[transition-state theory on HSE06-D3(BJ)//r²SCAN+rVV10] a-HfO2 with an OH site density of 6.7 sites/nm², reaction C3H9OSi* + H* → C3H10OSi at a full inhibitor layer of hexamethyldisilazane (bound by SiMe3(NHSiMe3) + H* → SiC3H9* + SiC3H11N; 2.5 per nm²), surface cell area 1.19 nm² (remark: r2SCAN+rVV10 missed its lab check on layers' densities and losses; one patch of a glass that a learned potential made): k_B T² d ln k_fwd/dT at 250 °C = 0.70 eV, log10 of the first-order rate constant of the forward reaction in s⁻¹ at 250 °C = 5.6, −k_B d ln k_des/d(1/T) of the gaseous product at 250 °C = 1.45 eV, log10 of the desorption rate constant of the gaseous product in s⁻¹ at 250 °C = 4.4
[B2GP-PLYP-D3(BJ)//ωB97X-D3(BJ)] the gas-phase dissociation Mg(EtCp)2 → Mg(EtCp) + EtCp (remark: not checked against measurements): ΔE_diss(0 K) = 3.45 eV
[HSE06 on r²SCAN geometries] low-density non-crystalline InGaZnO4 (mass density 5.53 g/cm³), O atom (neighbours Ga at 1.85 Å (which has 4 O), Ga at 1.86 Å (3 O), In at 2.22 Å (5 O); 3.1 Å from the defect) at an O vacancy (charge +1; the missing O was bonded to 2 In and 1 Ga; nearest metals Ga at 1.8 Å, In at 2.4 Å, In at 3.0 Å, Zn at 3.1 Å and In at 3.4 Å) (remark: a learned potential made the glass; it may ionize in a larger cell; this form is never the stable one in HSE06): site-projected s spin magnetisation (PAW sphere) = 0.009 electrons, p contribution to the atom's net spin in its projector augmented-wave (PAW) sphere = 0.029 electrons
[r²SCAN + dilute-defect thermodynamics with r²SCAN vibrations] Ru2Al3 (I4/mmm), Ru on Al's site, site of multiplicity 2 and symmetry 4/mmm (remark: not checked against measurements; uses lower magnetic states in which it wasn't relaxed): log10 c_eq (per lattice site) at 400 °C, stoichiometric composition = -14.3, base-10 logarithm of the equilibrium number of defects per lattice site at 400 °C in off-stoichiometric material with 0.2 at.% excess aluminum = -25.9, base-10 logarithm of the equilibrium number of defects per lattice site at 400 °C in off-stoichiometric material with 0.2 at.% excess ruthenium = -2.7
[ωB97M-V//ωB97X-D3(BJ)] gas-phase dissociation AsCl2(NEt2)⁻ → AsCl2 + NEt2⁻ (remark: not checked against measurements): reaction energy for dissociation at 0 K = 3.21 eV
[rev-vdW-DF2] subsurface interstitial H under the Ru(0001) surface, the most weakly bound atom of an adsorbed layer of 10.5 H atoms/nm² (6 per cell), with the others left on the surface, most stable site 2.15 to 4.3 Å deep: lowest of the three vibrational frequencies of H (host atoms fixed) = 868 cm^-1, H local vibrational mode (LVM) frequency, middle of three, host frozen = 958 cm^-1, vibrational wavenumber of H in the frozen host (highest of its three modes) = 970 cm^-1
[r²SCAN+rVV10] H-terminated Si(001)-(2×1) under −1.5% biaxial strain, reaction H* + H* → H2(g) (recombinative desorption; both atoms leave one Si atom) with both atoms from the first of two neighbouring top atoms that aren't dimerised (SiH-H and SiH-H), 2.29 nm² supercell: ZPE contribution to the activation energy = -0.11 eV, zero-point vibrational energy (ZPVE) correction to the reaction energy for forming the separated products = -0.16 eV
[r²SCAN+rVV10] α-cristobalite SiO2(101) with 4.9 single silanols per nm², reaction O-SiHCl2* + NH3 → O-SiHCl(NH2)* + HCl (co-reactant's ligand exchange; following O-H* + SiHCl3 → O-SiHCl2* + HCl; the grafted Si is bonded to one O of the surface), 1.63 nm² cell: Si-N bond length of the newly formed bond in the product = 1.71 angstrom, H-O bond length of the newly formed bond in the product = 0.98 angstrom
[hybrid DFT (HSE06)] Pca2_1 ZrO2:Nb with 12.5% Nb and 3.12% charge-compensating vacancies, both on the cation sublattice, cell and ions relaxed to zero stress, single Zr27Nb4O64 SQS cell (remark: not checked against measurements): B_VRH = 146 GPa, VRH shear modulus = 92 GPa
[DFT (r2SCAN)] N on O's site in amorphous In-Ga-Zn oxide (In:Ga:Zn = 2:1:1), charge -1, as a nitride ion, with N bonded to Ga at 1.90 Å, Zn at 2.09 Å, In at 2.12 Å, In at 2.20 Å (remark: a learned potential made the glass): highest harmonic LVM wavenumber of the defect in a rigid host = 686 cm^-1, net atomic charge of that N from Bader analysis = -1.53 e
[ωB97M-V//ωB97X-D3(BJ)] Ca⁺ + OH + 2e⁻ product channel in the electron ionization of gas-phase Ca(OH) (remark: not checked against measurements): minimum energy thermochemically required for the reaction at 0 K = 10.06 eV
[a collision-limit estimate on ωB97M-V//PBE0-D3(BJ)] gas-phase reaction RuH2(PF3)4 → RuH(PF3)4 + H (remark: not checked against measurements): log10 of the upper limit to the high-pressure-limit rate constant (s⁻¹) at 200 °C = -19.2, log10 of the upper limit to the high-pressure-limit rate constant (s⁻¹) at 300 °C = -13.0, log10 of the upper limit to the high-pressure-limit rate constant (s⁻¹) at 400 °C = -8.6
[DFT (r2SCAN)] BN (F-43m), slip by 1/6[11-2] on (111), in the glide set, beside an intrinsic fault, as in twinning (remark: not checked against measurements): unstable stacking fault energy γ_usf relative to the perfect crystal, relaxed only along the fault normal = 3660 mJ/m², normalised shear displacement at the peak of the γ-line, out-of-plane relaxation only = 0.5, maximum restoring stress, relaxation along the plane normal only = 77.07 GPa, γ at the end point of the slip curve, zero at the perfect crystal, atoms relaxed only perpendicular to the slip plane = 189 mJ/m²
[B2GP-PLYP-D3(BJ)//ωB97X-D3(BJ)] F atom loss from gaseous WH2F2 to form WH2F (remark: not checked against measurements; a ground state's spin is unsure): ΔE_diss(0 K) = 5.83 eV
[HSE06 on r²SCAN geometries] amorphous InGaZnO_x (In/Ga/Zn molar ratio 4/1/1), In atom (bonded to 5 O; 3.96 Å from the defect) at interstitial H (charge +1; as a hydroxyl; nearest metals In at 2.7 Å, In at 2.7 Å, In at 2.8 Å, In at 3.0 Å and In at 3.1 Å) (remark: such values missed their lab check, which had only other elements; a learned potential made the glass; the structure isn't a minimum in HSE06; includes a lasting rearrangement of the glass): ¹¹⁵In NMR quadrupolar coupling parameter C_Q = 217 MHz
[ωB97M-V//ωB97X-D3(BJ)] gaseous BrF5, name: bromine pentafluoride (remark: not checked against measurements): ionization energy without geometry relaxation = 13.48 eV, ionization energy (adiabatic) = 12.94 eV, EA_v = 1.40 eV, adiabatic electron affinity EA_ad = 3.72 eV
[rev-vdW-DF2] GaN(10-10)-supported Al_4 cluster (bare support), adsorption only, no surface reaction (remark: the same calculation in r2SCAN+rVV10 missed its lab check; the program warned about an electronic state): energy of the heaped or upright form less the flat-lying form = 1.92 eV
[r²SCAN+rVV10 on rev-vdW-DF2 geometries] unmodified copper (111), ordered monolayer of the thiol C12H26S (R-SH → RS* + ½ H2, R = dodecyl), 4.55 × 10¹⁴ molecules/cm², 1 per cell (remark: not checked against measurements; without the metal adatoms that real thiolates bind): ΔE_rxn per molecule (vs uncoated surface + gas, negative if favourable) = -2.26 eV
[r²SCAN+rVV10] (3 NH2 + 1 NH3) per 4 top Al atoms on AlN(0001), reaction Ru(dmbd)(CO)3 → Ru(dmbd)(CO)2* + CO (Ru(dmbd)(CO)3 = tricarbonyl(2,3-dimethylbutadiene)ruthenium), surface cell area 1.00 nm² (remark: not checked against measurements; the polar slab has an unscreened field): energy change of reaction from isolated reactants to adsorbed products = 0.65 eV, reaction energy between isolated reactants and isolated products = 0.86 eV, E(separated products) − E(separated reactants), with the surface annealed = 0.63 eV, E_des of the gaseous product = 0.22 eV
[HSE06 (relaxed in HSE06)] substitutional nitrogen impurity (N_O) in amorphous In-Ga-Zn-O of composition In:Ga:Zn = 1:2:1, at an O site originally bonded to Ga at 1.84 Å, Zn at 1.88 Å, Ga at 1.88 Å (remark: a learned potential made the glass; not checked against measurements, and a related check on crystals missed; the RPA puts such levels lower in energy; one site in one model; may include the glass's own relaxation): E_c − ε(1−/1+) = 0.54 eV
[a mean-field microkinetic model on RPBE//rev-vdW-DF2 (worse than guessing on published processes)] thermal ALD of Mo3Si on Si-terminated Mo3Si(110) from MoBr4, then SiH3Cl, doses: 10 Pa for 2 s then 100 Pa for 10 s, with 5 s purges (remark: this model missed its lab check; growth from the precursor alone may be false; some by-products' volatility is assumed; self-limited growth, off the film's composition): net per-cycle Mo growth at 100 °C = 3.0 atoms/nm², net per-cycle Si growth at 100 °C = 6.0 atoms/nm²
[PBEsol + Landauer transport] (11-27) symmetric tilt grain boundary about the [1-100] axis in hcp Ti (remark: the same calculation in r2SCAN missed its lab check; a lower structure may exist; may depend on the cell's size; its magnetic state is unsure): spin-up specific resistance = 6.61 fΩ m², RA_↓ = 6.60 fΩ m²
[PBEsol on rescaled r²SCAN geometries] NiSi (No. 62), freestanding [010]-oriented nanowire, 0.43 nm in diameter,, 4 atoms/cell, cell formula Ni2Si2 (remark: not checked against measurements): energy per atom relative to the bulk crystal at 0 K = 1.663 eV atom⁻¹, energy relative to bulk, normalised to the nominal surface area (T = 0 K) = 2.40 J m-2
[rev-vdW-DF2 on r²SCAN+rVV10 geometries] a-SiCN:H with 39 at.% H (modeled as Si36N22C28H54), reaction Si-N + H2S → Si-SH + H-N of one molecule with one Si-N bond, one representative bond, d(Si–N) = 1.73 Å, attacked Si bound to 2 N + 2 C, leaving N to 1 H + 2 Si, angles to the bond at N = 121°, 123° (remark: the same calculation in r2SCAN+rVV10 missed its lab check on reaction energies; the glass is a bond-switching model; the attacked bond doesn't fully break): ΔE_r with respect to the isolated gas molecule and the empty glass host (exothermic if < 0) = 0.86 eV
[harmonic transition-state theory on optB88-vdW//rev-vdW-DF2] Ti(HF)(NH)F3* → Ti(NH)F3* + HF* on N/Ti-terminated TiN(100) (remark: the same calculation in rev-vdW-DF2 missed its lab check on barriers; freeing the products takes more than this barrier; a reactant or product has no intact minimum): log10(k_1/s⁻¹), forward step, T = 200 °C = 10.0, log10(k_1/s⁻¹), forward step, T = 300 °C = 10.5, log10(k_1/s⁻¹), forward step, T = 400 °C = 10.9
[r²SCAN+rVV10] amorphous Si3N4 substrate (NH2 density 4.3/nm², NH density 4.3/nm²) after HF-eliminating chemisorption of the MoOF4 precursor on N-H* to give N-MoOF3*, reaction MoOF3* + H2 → MoHF3(OH)*, surface cell area 1.16 nm² (remark: one patch of a glass that a learned potential made; the slab has a lower form): partial charge of the reacting Mo atom at the transition state from Bader analysis = 2.77 e, partial charge of the reacting O atom at the transition state from Bader analysis = -0.88 e
[rev-vdW-DF2] reaction SiH3* → SiH2* + H* on Si-terminated ZrSi2(021) (axes c < a < b) (remark: not checked against measurements): Δ_rE for separately adsorbed species = -0.27 eV
[r²SCAN+rVV10] uncovered W(110) surface, reaction WF6 → WF5* + F* (dissociative adsorption), 1.13 nm² supercell (remark: this method missed its lab check on barriers; a barrierless path may exist): activation barrier relative to the adsorbed state = 0.09 eV, TS energy vs. separated reactants = -2.10 eV, reverse activation energy = 1.60 eV
[DFT (PBEsol)] a 6-atom Mg cluster on bare α-Al2O3(0001), unreacted with the surface (remark: the same calculation in r2SCAN+rVV10 missed its lab check; the flat form isn't level): energy of the heaped or upright form less the flat-lying form = 0.69 eV
[r²SCAN-D4//ωB97X-D3(BJ)] reactant complex of the gas-phase reaction Ru(tmm)(CO)2 + Si(CH3)(OSiH3)3 → Ru(Si(OSiH3)3)(CH3)(tmm)(CO)2, singlet; second reactant: a molecular model of a methyl; surface modeled: a low-k organosilicate; tmm: trimethylenemethane (remark: not checked against measurements): enthalpy minus the summed enthalpies of the isolated reactants, all at 298 K = -129.8 kJ/mol
[ωB97M-V/SMD//B3LYP-D4 with no outer waters] aqueous conversion of [Co(C2H7NO)2(H2O)2]²⁺ (octahedral, quartet, ligand bound by 2 alcohol OH and 2 amine N, protonated at coordinated alcohol O ×2) to [Co(C2H7NO)2(H2O)3]²⁺ (octahedral, quartet, ligand bound by 1 alcohol OH and 2 amine N, protonated at alcohol O and coordinated alcohol O), balanced by liquid water; ligand, in any protonation state: ethanolamine (remark: not checked against measurements): standard Gibbs free energy change at 25 °C = 19.9 kJ/mol
[binary-encounter-Bethe (BEB) theory on Hartree-Fock orbitals with an ωB97M-V threshold] gaseous MnCl(CO), name: carbonylchloromanganese (remark: not checked against measurements; Hartree-Fock's electronic state may differ from DFT's): total electron-impact ionization cross section at 8 eV = 0.0312 Å², total electron-impact ionization cross section at 10 eV = 0.237 Å², total electron-impact ionization cross section at 12 eV = 0.425 Å², total electron-impact ionization cross section at 15 eV = 1.33 Å², total electron-impact ionization cross section at 20 eV = 3.15 Å², total electron-impact ionization cross section at 30 eV = 5.88 Å²